Calculated properties

Formula  Space group  Method  Result
NaTlZn<sub>2</sub>Br<sub>6</sub>  C2/c, No. 15  r2SCAN+rVV10  mean Bader basin volume (Na) 10.2 Å³; mean Bader basin volume (Tl) 32.0 Å³; mean Bader basin volume (Zn) 13.9 Å³; mean Bader basin volume (Br) 40.5 Å³
Y<sub>2</sub>Al<sub>2</sub>Ge  Cmcm, No. 63  r2SCAN meta-GGA  formation energy -0.71 eV/atom
MgHf<sub>2</sub>Rh<sub>2</sub>  P4/mbm, No. 127  r2SCAN meta-GGA  field gradient Vzz (Mg) 2.74 ×10²¹ V/m²; field gradient's asymmetry (Mg) 0.00; quadrupole coupling size (Mg) 13.2 MHz; highest NQR line (Mg) 3.96 MHz; field gradient Vzz (Hf) 16.3 ×10²¹ V/m²; field gradient's asymmetry (Hf) 0.55
Ba<sub>2</sub>Au<sub>4</sub>BiSb<sub>3</sub>  P-4m2, No. 115  r2SCAN+rVV10  electrons per atom (filled shells, Bi 6p) 3.6; band centre from the Fermi level (filled shells, Bi 6p) -3.24 eV; electrons per atom (filled shells, Sb 5s) 1.8; band centre from the Fermi level (filled shells, Sb 5s) -9.57 eV; electrons per atom (filled shells, Sb 5p) 3.9; band centre from the Fermi level (filled shells, Sb 5p) -3.26 eV